Simulation summary

surface reaction CH$_{3}$CH$_{2}$OH* → CH$_{3}$CH$_{2}$O* + H* over Rh(111) at a Me-amd coverage of 2.5 per nm², 1.57 nm² cell, Me-amd: N,N'-dimethylacetamidinate | rev-vdW-DF2 (remark: not checked against measurements) | energy change of the surface reaction, each species adsorbed on its own -0.10 eV
AlCl$_{2}$* dissociating to AlCl* + Cl* on Al/Cu-terminated θ-CuAl$_{2}$(101) | optB88-vdW//rev-vdW-DF2 (remark: this method puts whole depositions too far uphill) | energy change of the surface reaction, each species adsorbed on its own 0.01 eV
hydroxylated monoclinic ZrO2(-111), with 2.3 terminal OH, 2.3 bridging OH and 2.3 H2O per nm², reaction O-H* + MoO2Cl2 → O-MoO2Cl* + HCl (first ligand exchange), 1.33 nm² cell | r²SCAN+rVV10 (remark: not checked against measurements; other bonds change too) | overall reaction energy ΔE (isolated reactants → isolated products) -1.33 eV | net energy change for adsorption plus surface reaction, starting from separated reactants and excluding product desorption -1.86 eV | desorption energy of the gas-phase product 0.53 eV
reaction Hf(N(CH3)2)4* + H* → Hf(N(CH3)2)3* + HN(CH3)2* on Si-terminated HfSi(210) (axes b < c < a) | RPBE//rev-vdW-DF2 (remark: this method puts whole depositions too far uphill) | energy change of the surface reaction, each species adsorbed on its own -1.49 eV
amorphous SiO2 with 1.4 free OH per nm², etch step (*O)3SiF + HF(g) + H2O(g) → (*O)2SiF2 + *OH + H2O(g) (HF breaking the Si-O back bond, with H2O as the proton's relay), at the Si that starts bonded to F at 1.58, O at 1.63, O at 1.63 and O at 1.65 Å, whose 1.65 Å bond breaks, 1.45 nm² cell | rev-vdW-DF2//r²SCAN+rVV10 (remark: not checked against measurements; one patch of a glass that a learned potential made; one site of one small amorphous model; other bonds change too; the surface is metastable, as it has a lower form) | overall reaction energy (isolated reactants to isolated products) -1.79 eV | energy of reaction from infinitely separated reactants to surface-bound products prior to desorption -2.26 eV | desorption energy of the gas-phase product 0.48 eV
mono-H-terminated diamond(111) (one H per top C), etch step (*C)3CH + Cl(g) → (*C)3C• + HCl(g) (Cl• taking H), 0.88 nm² cell | HSE06-D3(BJ)//r²SCAN+rVV10 with a CCSD(T) cluster correction (remark: not checked against measurements; without the halogen atom's spin-orbit coupling) | overall reaction energy, separated reactants to separated products 0.08 eV
organosilicate glass (SiCOH) with CH2 as a quarter of its bridges (modelled as Si32C16O48H32), reaction Si-O + H2S → Si-SH + H-O of one molecule with one Si-O bond, at one 1.62 Å bond picked as typical, with the attacked Si bonded to 4 O, and the leaving O to 2 Si at an angle of 136° to the bond | PBE0-D3(BJ) on r²SCAN+rVV10 geometries (remark: the same calculation in r2SCAN+rVV10 missed its lab check on reaction energies; the glass is a bond-switching model) | energy of the product minus that of the free molecule plus the empty glass 1.28 eV
elementary step HCOOH* → HCO* + OH* on Ru(10-15) at an O precoverage of 8.9 nm⁻², 1.35 nm² cell | optB88-vdW//rev-vdW-DF2 (remark: not checked against measurements; the layer rearranges into a higher form than its reference, and a lower one may exist; the search may have missed a lower arrangement of the layer) | energy change of the surface reaction, each species adsorbed on its own 0.24 eV
the reaction Hf(N(CH3)2)3(NH2)(Cp)* + H* → Hf(N(CH3)2)2(NH2)(Cp)* + HN(CH3)2* on Hf/N-terminated HfN(100) | RPBE//rev-vdW-DF2 (remark: this method puts whole depositions too far uphill) | energy change of the surface reaction, each species adsorbed on its own -0.46 eV
sphalerite-type ZnS(110) with one H$_{2}$S per topmost Zn, of which one third are split into SH and H, etch step *Zn + *SH + HF(g) + HF(g) → *Zn-F + HF(g) + H2S(g) (HF turning SH into H2S, with a second HF as the proton's relay), 1.22 nm² cell | ωB97M-V//r²SCAN+rVV10 (remark: not checked against measurements; other bonds change too; the reference surface relaxed to a lower form) | overall reaction energy, separated reactants to separated products 0.83 eV
CH$_{2}$CCH(a) → CH$_{2}$C(a) + CH(a) on the platinum (111) surface | rev-vdW-DF2 (remark: not checked against measurements) | energy change of the surface reaction, each species adsorbed on its own -0.59 eV
the reaction Ni(Me-amd)2* + O* → Ni(Me-amd)* + CH3NC(CH3)(O)NCH3* on Ni(111), Me-amd: N,N'-dimethylacetamidinate | r²SCAN+rVV10//rev-vdW-DF2 (remark: this method puts whole depositions too far uphill) | energy change of the surface reaction, each species adsorbed on its own 1.39 eV
CCCH$_{2}$CH$_{2}$C(O)O* + O* → CCCH$_{2}$CHC(O)O* + OH* step on the (100) surface of Ir | rev-vdW-DF2 (remark: not checked against measurements) | energy change of the surface reaction, each species adsorbed on its own -0.01 eV
the reaction SiI2CH3* → SiICH3* + I* on Si-terminated ZrSi2(021) (axes c < a < b) | rev-vdW-DF2 (remark: not checked against measurements) | energy change of the surface reaction, each species adsorbed on its own -0.82 eV
dissociation of adsorbed N(CH$_{3}$)$_{2}$ into adsorbed CH$_{3}$NCH$_{2}$ and H on the C-covered, Si-terminated Mo$_{3}$Si(110) surface (8.9 C nm⁻²), 1.35 nm² cell | r²SCAN+rVV10//rev-vdW-DF2 (remark: not checked against measurements; the surface itself rearranges; may include a further rebuilding of the surface) | energy change of the surface reaction, each species adsorbed on its own 0.56 eV
Al(C$_{2}$H$_{5}$)$_{3}$* + CuCl* -> Al(C$_{2}$H$_{5}$)$_{3}$Cl* + Cu* on Al/Cu-terminated η2 CuAl (001) (lattice parameters b < c < a) | r²SCAN+rVV10//rev-vdW-DF2 (remark: this method puts whole depositions too far uphill) | energy change of the surface reaction, each species adsorbed on its own 0.64 eV
the reaction AlH(N(CH3)3)* → Al(N(CH3)3)* + H* on Al/Ru-terminated RuAl(110) | r²SCAN+rVV10//rev-vdW-DF2 (remark: this method puts whole depositions too far uphill; the slab's lower magnetic state isn't used) | energy change of the surface reaction, each species adsorbed on its own 0.01 eV
NH$_{2}$/H-terminated AlN(10-10) (one NH$_{2}$ per surface Al, one H per surface N), etch step *Al + *NH + HF(g) + NH3(g) → *Al-F + *NH-H + NH3(g) (HF splitting its H-F bond over Al and NH, with NH3 as the proton's relay), 0.93 nm² cell | HSE06-D3(BJ)//r²SCAN+rVV10 (remark: not checked against measurements; other bonds change too) | overall reaction energy (isolated reactants to isolated products) -0.59 eV | energy of reaction from infinitely separated reactants to surface-bound products prior to desorption -1.26 eV | desorption energy of the gas-phase product 0.67 eV
SiH$_{3}$CH$_{3}$(ads) → SiH$_{2}$CH$_{3}$(ads) + H(ads) on Si-terminated tetragonal MoSi$_{2}$(112), (CH$_{3}$)$_{3}$CN-precovered at 2.4 nm⁻², 1.65 nm² cell | optB88-vdW//rev-vdW-DF2 (remark: not checked against measurements) | energy change of the surface reaction, each species adsorbed on its own -0.59 eV
Co(PF$_{3}$)$_{4}$(ads) → Co(PF$_{3}$)$_{3}$(ads) + PF$_{3}$(ads) on mixed-terminated (Co/Si) CoSi$_{2}$(110) | optB88-vdW//rev-vdW-DF2 (remark: this method puts whole depositions too far uphill) | energy change of the surface reaction, each species adsorbed on its own -2.71 eV
the reaction CH3NH2* → CH2NH2* + H* on Si-terminated Mo5Si3(110) | rev-vdW-DF2 (remark: not checked against measurements) | energy change of the surface reaction, each species adsorbed on its own -0.19 eV
otherwise clean GaAs(110) surface, reaction PHC(CH3)3* → PH* + H* + CH2C(CH3)2(g) (β-hydride elimination; the group's β H atom goes to a surface As atom that is three or more bonds from its site) at two bonded surface atoms (Ga-PHC(CH3)3 and As-H), 1.35 nm² cell | ωB97M-V//r²SCAN+rVV10 (remark: not checked against measurements) | reaction energy including product desorption 2.48 eV | energy of reaction to the adsorbed products (desorption not included) 2.10 eV | desorption energy of the gaseous product 0.38 eV
bare GaP(110), etch step *GaF + HF(g) → *GaF-F + H (on 1 P) (HF splitting its H-F bond; once the site has reacted with 1 HF), 1.25 nm² cell | r²SCAN+rVV10 (remark: not checked against measurements; other bonds change too; the product isn't quite the equation's) | reaction energy relative to the separated reactants -1.01 eV
amorphous LaAlO3, reaction La-O + HBr → La-Br + H-O of one molecule with one La-O bond, at one 2.32 Å bond picked for a low product, with the attacked La bonded to 6 O, and the leaving O to 4 La at angles of 108°, 112° and 126° to the bond | PBE0-D3(BJ) on r²SCAN+rVV10 geometries (remark: the same calculation in r2SCAN+rVV10 missed its lab check on reaction energies; a learned potential made the glass; other bonds change too; the search is unsure in glasses with a metal; the molecule falls apart with no barrier; the attacked bond doesn't fully break) | energy of the product minus that of the free molecule plus the empty glass -1.62 eV
Si$_{2}$N$_{2}$O in the amorphous state, reaction Si-O + CH3OH → Si-OCH3 + H-O of one molecule with one Si-O bond, at one 1.64 Å bond picked as typical, with the attacked Si bonded to 1 O and 3 N, and the leaving O to 2 Si at an angle of 114° to the bond | r²SCAN on r²SCAN+rVV10 geometries (remark: the same calculation in r2SCAN+rVV10 missed its lab check on reaction energies; a learned potential made the glass; other bonds change too; the attacked bond doesn't fully break) | energy of the product minus that of the free molecule plus the empty glass 3.08 eV
the reaction CH3OH* → CH3O* + H* on Mo(110) precovered with 1.7 C6H6 per nm², 1.75 nm² cell | optB88-vdW//rev-vdW-DF2 (remark: not checked against measurements) | energy change of the surface reaction, each species adsorbed on its own -1.55 eV
(100) ScF$_{3}$ at the fivefold site, ligand transfer F* + AlCl(CH3)2 → Cl* + AlF(CH3)2, which hands Cl to a top Sc atom (originally bonded to 5 F; already with 2 Cl in place of as many F), 1.62 nm² cell | ωB97M-V//r²SCAN+rVV10 (remark: not checked against measurements; other bonds change too) | overall reaction energy, separated reactants to separated products -0.31 eV | energy change from the separated reactants to the products as adsorbed, desorption not included -1.56 eV | product desorption energy 1.26 eV
CO$_{2}$(ads) → CO(ads) + O(ads) on Al-terminated NiAl(100) | rev-vdW-DF2 (remark: not checked against measurements) | energy change of the surface reaction, each species adsorbed on its own -0.75 eV
borosilicate glass with four B to 15 Si (modelled as Si30B8O72), reaction B-O + HCl → B-Cl + H-O of one molecule with one B-O bond, at one 1.36 Å bond picked for a low transition state, with the attacked B bonded to 3 O, and the leaving O to 1 B and 1 Si at an angle of 138° to the bond | PBE0-D3(BJ) on r²SCAN+rVV10 geometries (remark: the same calculation in r2SCAN+rVV10 missed its lab check on reaction energies; the glass is a bond-switching model; the attacked bond doesn't fully break) | energy of the product minus that of the free molecule plus the empty glass 0.03 eV
the reaction cyclo[C(CH2CH3)(SiI2)CHCHCHCH]* → (EtCp)* + SiI2* on Ni/Si-terminated NiSi(010) (axes b < a < c) | RPBE//rev-vdW-DF2 (remark: not checked against measurements; may include a sideways shift of the top layer, which this method favours) | energy change of the surface reaction, each species adsorbed on its own -0.55 eV
hydrogenated amorphous silicon carbide (SiC:H) with 42% H (modelled as Si40C44H60), reaction Si-C + H2S → Si-SH + H-C of one molecule with one Si-C bond, at one 1.9 Å bond picked for a low transition state, with the attacked Si bonded to 4 C, and the leaving C to 4 Si at angles of 84°, 104° and 136° to the bond | rev-vdW-DF2 on r²SCAN+rVV10 geometries (remark: the same calculation in r2SCAN+rVV10 missed its lab check on reaction energies; the glass is a bond-switching model) | energy of the product minus that of the free molecule plus the empty glass 0.67 eV
AlI$_{2}$(ads) → AlI(ads) + I(ads) on Al-terminated Ni$_{2}$Al$_{3}$(10-11) | r²SCAN+rVV10//rev-vdW-DF2 (remark: this method puts whole depositions too far uphill) | energy change of the surface reaction, each species adsorbed on its own -0.69 eV